Calculations on monoclinic strontium yttrium bismuth oxide (Sr2YBiO6) in No. 12 with r2SCAN+D3(BJ) yield a calculated bandgap energy of 2.67 eV.